Simulation summary

crystal & symmetry & case & theory & remark & result \\
\hline
monoclinic gallium monochloride (GaCl) & C2/m, No. 12 & sheared by +2.4% between the [100] and [010] axes & optPBE-vdW & - & lowest Γ-point phonon frequency excluding acoustic modes (imaginary reported as negative) 50.74 cm-1 \\
hexagonal NaCdP & P6$_3$/mmc, No. 194 & - & PBEsol+D3(BJ) & doubtful: it relaxed to a cell whose proportions differ from the given one's by over 8% & lowest Γ-point phonon frequency excluding acoustic modes (imaginary reported as negative) -102.2 cm-1 \\
hexagonal ZnZr$_6$Sn & P$\bar{6}$m2, No. 187 & - & PET-OMAD-S (machine-learned potential) & - & lowest Γ-point phonon frequency excluding acoustic modes (imaginary reported as negative) 78.30 cm-1 \\
tetragonal CsMg$_4$P$_3$ & P4/mmm, No. 123 & - & MACE-MPA-0 (machine-learned potential) & - & lowest Γ-point phonon frequency excluding acoustic modes (imaginary reported as negative) 40.40 cm-1 \\
rhombohedral In$_5$N$_2$PAs$_2$ & R3m, No. 160 & +2.4% (0001) biaxial strain, out-of-plane dimension fixed & PET-OMAD-S (machine-learned potential) & - & lowest Γ-point phonon frequency excluding acoustic modes (imaginary reported as negative) 34.08 cm-1 \\
orthorhombic Cu$_2$CdSiS$_4$ & Pmn2$_1$, No. 31 & uniaxial strain ε = -1.5% along [010] & PBEsol & - & lowest Γ-point phonon frequency excluding acoustic modes (imaginary reported as negative) 47.82 cm-1 \\
tetragonal Ga$_2$SiS & I$\bar{4}$2d, No. 122 & uniaxial strain ε = -1% along [100] & PBEsol & - & lowest Γ-point phonon frequency excluding acoustic modes (imaginary reported as negative) 78.00 cm-1; average ε$_∞$ 12.06; long-wavelength refractive index n$_∞$ averaged over polarisation directions 3.472 \\
Ta4Cr3 & I4/mmm & - & PBEsol & - & lowest Γ-point phonon frequency excluding acoustic modes (imaginary reported as negative) 43.98 cm-1 \\
hexagonal AuZn$_5$ & P$\bar{6}$2m, No. 189 & - & HSE06 & - & lowest Γ-point phonon frequency excluding acoustic modes (imaginary reported as negative) 86.17 cm-1 \\
tetragonal PtAu$_4$ & I4/m, No. 87 & biaxial ε$_∥$ = +1.5%, (100) plane & LDA & - & lowest Γ-point phonon frequency excluding acoustic modes (imaginary reported as negative) 94.41 cm-1 \\
MnSn4 & Im-3m & - & PBEsol & - & lowest Γ-point phonon frequency excluding acoustic modes (imaginary reported as negative) -27.28 cm-1 \\
Be3HgTe4 & P-43m & +1.5% biaxial strain in the (110) plane & LDA & - & lowest Γ-point phonon frequency excluding acoustic modes (imaginary reported as negative) 52.58 cm-1 \\
Ba2GeO4 & I4/mmm & -1% uniaxial strain along [001] & PBEsol & - & lowest Γ-point phonon frequency excluding acoustic modes (imaginary reported as negative) 103.3 cm-1 \\
trigonal La$_3$In$_2$Ga & P$\bar{3}$m1, No. 164 & +1.5% [11$\bar{2}$0] uniaxial strain, lateral dimensions fixed & PBEsol & - & lowest Γ-point phonon frequency excluding acoustic modes (imaginary reported as negative) 59.11 cm-1 \\
orthorhombic ordered GaP$_{0.75}$As$_{0.25}$ & Pmm2, No. 25 & - & PBEsol & - & lowest Γ-point phonon frequency excluding acoustic modes (imaginary reported as negative) 77.97 cm-1; mean phonon thermal conductivity κ$_{ph}$ at a temperature of 300 K 42.63 W/m·K; directionally averaged lattice thermal conductivity at 300 K without isotope scattering 44.15 W/m·K \\
Ni2SiO4 & Fd-3m & +1.6% biaxial strain in the (110) plane & HSE06 & - & lowest Γ-point phonon frequency excluding acoustic modes (imaginary reported as negative) 156.3 cm-1 \\